Computed values

According to DFT-r2SCAN, monoclinic Cr2Mn (space group C2/m, No. 12) has a unit cell dimension a of 8.835 Å, a lattice parameter b of 2.801 Å, a c lattice constant of 5.616 Å, a ρ of 8.011 g/cm^3, an average nearest-neighbour interatomic distance of 2.405 Å and a lattice parameter β (conventional cell) of 108.6 deg.
At the DFT-r2SCAN level, tetragonal V4GaGe (space group P4/mmm, No. 123) shows a unit cell dimension a of 3.156 Å, a c lattice constant of 8.196 Å, a ρ of 7.040 g/cm^3 and an average nearest-neighbour interatomic distance of 2.585 Å.
According to DFT-r2SCAN, Ag3CuBr8 (space group R-3m) (at 2 GPa) has a unit cell dimension a of 9.304 Å, a c lattice constant of 11.76 Å, a ρ of 5.802 g/cm^3, an average nearest-neighbour interatomic distance of 2.566 Å, a shortest Br–X distance (X in the first shell) of 2.494 Å and a longest Br bond length in the first coordination shell of 2.699 Å.
At the DFT-PBEsol level, CoPd (space group Pmma) (-1.5% biaxial strain in the (001) plane) shows a unit cell dimension a of 4.159 Å, a lattice parameter b of 2.597 Å, a c lattice constant of 4.619 Å, a ρ of 11.01 g/cm^3, an average nearest-neighbour interatomic distance of 2.548 Å and a shortest Co–X distance (X in the first shell) of 2.522 Å.
At the rev-vdW-DF2 level, Al2B4N5P (space group P3m1) shows a unit cell dimension a of 2.604 Å, a c lattice constant of 23.68 Å, a ρ of 2.367 g/cm^3 and an average nearest-neighbour interatomic distance of 1.721 Å.
Measurements on CHN (phase I (tetragonal, high-temperature), I4mm) at ambient pressure find a = 4.63, c = 4.34 Å (diffraction). According to HSE06+D3, tetragonal CHN (at 2 GPa) has a unit cell dimension a of 4.045 Å, a c lattice constant of 4.190 Å, a ρ of 1.309 g/cm^3, an average nearest-neighbour interatomic distance of 1.105 Å, a shortest H–X distance (X in the first shell) of 1.083 Å and a longest H bond length in the first coordination shell of 1.083 Å.
At the DFT-r2SCAN level, Hf3FeIr2 (space group P4/mmm) (+1.2% biaxial strain in the (001) plane) shows a unit cell dimension a of 3.263 Å, a c lattice constant of 9.591 Å, a ρ of 15.86 g/cm^3, an average nearest-neighbour interatomic distance of 2.784 Å, a shortest Hf–X distance (X in the first shell) of 2.766 Å and a longest Hf bond length in the first coordination shell of 3.271 Å.
Experiment gives SiC (R3m) a = 3.08, c = 211.4 Å (84R). Experiment gives SiC (phase not stated) a density of 3.21 g/cm³ (pore-free). At the DFT-HSE06 level, 87R-SiC (space group R3m) shows a unit cell dimension a of 3.074 Å, a c lattice constant of 218.7 Å, a ρ of 3.238 g/cm^3, an average nearest-neighbour interatomic distance of 1.882 Å, a shortest C–X distance (X in the first shell) of 1.881 Å and a longest C bond length in the first coordination shell of 1.890 Å.
Experiment gives NbIr (L1_0, P4/mmm) a density of 15.2 g/cm³. At the DFT-r2SCAN level, orthorhombic NbIr (space group Pmma, No. 51) shows a unit cell dimension a of 13.77 Å, a lattice parameter b of 2.858 Å, a c lattice constant of 4.843 Å, a ρ of 14.91 g/cm^3 and an average nearest-neighbour interatomic distance of 2.771 Å.
When MnAl12 (Im-3) is measured, a = 7.5 Å (1/0 cubic approximant). At the DFT-r2SCAN level, G-phase MnAl12 shows a unit cell dimension a of 7.406 Å, a ρ of 3.096 g/cm^3, an average nearest-neighbour interatomic distance of 2.641 Å, a shortest Al–X distance (X in the first shell) of 2.641 Å and a longest Al bond length in the first coordination shell of 2.894 Å.
At the DFT-r2SCAN level, monoclinic Mn2Hf3Si4 (space group C2/m, No. 12) shows a unit cell dimension a of 9.641 Å, a lattice parameter b of 3.982 Å, a c lattice constant of 7.506 Å, a ρ of 9.265 g/cm^3, an average nearest-neighbour interatomic distance of 2.413 Å and a lattice parameter β (conventional cell) of 109.5 deg.
According to HSE06+D3, triclinic C6H12Cl2HgN4O3 (space group P-1, No. 2) has a unit cell dimension a of 8.015 Å, a lattice parameter b of 8.328 Å, a c lattice constant of 10.16 Å, a ρ of 2.563 g/cm^3 and an average nearest-neighbour interatomic distance of 1.247 Å.
According to DFT-PBEsol, KBiSTe (space group R3m) has a unit cell dimension a of 4.290 Å, a c lattice constant of 23.38 Å, a ρ of 5.452 g/cm^3 and an average nearest-neighbour interatomic distance of 3.002 Å.
At the DFT-PBEsol level, MnFe8Co3Pd4 (space group P4mm) shows a unit cell dimension a of 2.676 Å, a c lattice constant of 26.87 Å, a ρ of 9.529 g/cm^3 and an average nearest-neighbour interatomic distance of 2.488 Å.
In the lab, WAl5 (P63) shows a density of 5.742 g/cm³ (X-ray). According to DFT-r2SCAN, rhombohedral WAl5 (space group R32, No. 155) has a unit cell dimension a of 4.893 Å, a c lattice constant of 13.13 Å, a ρ of 5.835 g/cm^3, an average nearest-neighbour interatomic distance of 2.712 Å, a shortest W–X distance (X in the first shell) of 2.716 Å and a longest W bond length in the first coordination shell of 2.825 Å.
When unstrained HfS3 (P21/m) is measured, the density is 5.7 g/cm³. At the HSE06+D3 level, HfS3 (space group Cmcm) (+1% biaxial strain in the (010) plane) shows a unit cell dimension a of 5.126 Å, a lattice parameter b of 18.38 Å, a c lattice constant of 3.614 Å, a ρ of 5.360 g/cm^3, an average nearest-neighbour interatomic distance of 2.316 Å and a shortest S–X distance (X in the first shell) of 2.058 Å.